Calculated properties

With HSE06, we obtain for an O vacancy near the interface of amorphous SiO2 on amorphous InGaZnO4 (3.1 Å into the amorphous InGaZnO4 from interface 2, total charge 0, reaction: the O vacancy + H2 → 2 H on its cations) (remark: one path at one site in one model; an end point may not be fully relaxed; the path dips below its start; the reactants have a lower arrangement; not checked against measurements) an energy change from the isolated neutral site and gaseous H2 to the initial state of 1.27 eV. With RPBE, we obtain for an O vacancy near the interface of amorphous HfO2 on amorphous SiO2 (0.8 Å into the amorphous SiO2 from interface 1, total charge 0, reaction: the O vacancy + H2 → 2 H on its cations) (remark: one path at one site in one model; the bonds that change differ from those named; may include a change elsewhere in the stack; not checked against measurements) an energy change from the isolated neutral site and gaseous H2 to the initial state of 0.31 eV, a saddle-point energy relative to the neutral site and H2 at infinite separation of 3.04 eV and an EFS relative to neutral site + H2(g) of 1.02 eV.